Computed values

aqueous reaction SiF₃-NHSiH₃ + F⁻ (Si–N cleavage, SiN_x cluster model), 6 added explicit waters, c(etchant) = 1 mol/L, along the associative path by PBE0-D3(BJ)/SMD//B3LYP-D4 (remark: this method missed its lab check; in ωB97M-V/SMD it lies below a neighboring minimum, so is no barrier from that side) → Gibbs free energy of the fourth transition state (2 H transfers) relative to the separated reactants at 25 °C -14.5 kJ/mol
the aqueous cleavage of the Si-O bond of SiF-O at a corner of the prism Si6O9, on the edge between its two triangles, whose other corners bear H (a cluster model of SiO2) by HF, 3 further explicit waters, etchant at 1 mol/L, associative path by LC-ωPBE-D3(BJ)/SMD//B3LYP-D4 (remark: this method missed its lab check) → Gibbs free energy of the fourth transition state (Si-O bond cleavage) relative to the separated reactants at 25 °C 46.9 kJ/mol, ΔG of the product complex vs. separated reactants (25 °C) 29.9 kJ/mol